- amorphous SiO2 with 4.1 OH per nm², band of the Si-O stretch of OH bonded to Si (mixed with the motion of the slab's own bonds; symmetric Si-O stretch of OH bonded to Si; the lower in wavenumber of 2 such; one mode per cell) at the reacting site after the step O-H* + SiMe3Cl → O-SiMe3* + HCl, 1.5 nm² cell: rev-vdW-DF2 (remark: one small patch, and a learned potential made the glass; the product may have lower forms) mean length of the stretching bonds 1.646 Å
- otherwise hydrogen-terminated Si(110) surface, band of the Si-H stretch of SiH bonded to three Si (one mode per cell) at the reacting site before the step SiH2Cl* → SiH* + HCl(g) (at two bonded surface atoms (Ge-SiH2Cl and Ge-H)), 1.3 nm² cell: GGA-PBEsol mean length of the stretching bonds 1.513 Å
- β-Si3N4(0001) with 6.0 NH2 and 6.0 NH per nm², band of the C-H stretch of CH3 bonded to N (the higher in wavenumber of 2 such; 2 modes per cell) at the reacting site after the step N-H* + SiMe2(NMe2)2 → N-SiMe2(NMe2)* + HNMe2, 1.5 nm² cell: rev-vdW-DF2 (remark: the product may have lower forms) mean length of the stretching bonds 1.108 Å
- hydroxylated α-Al$_{2}$O$_{3}$(0001) surface with 15.3 bridging OH groups per nm², band of the antisymmetric Al-O stretch of OH bonded to two Al (mixed with the skeletal bend at Al bonded to six O; bend of OH bonded to two Al; one mode per cell) at the reacting site after the step O-H* + O-HfCl3* → (O)2HfCl2* + HCl (earlier: HfCl4 binds at O-H and loses Cl as HCl), 1.4 nm² cell: rev-vdW-DF2 (remark: the product may have lower forms) mean length of the stretching bonds 1.843 Å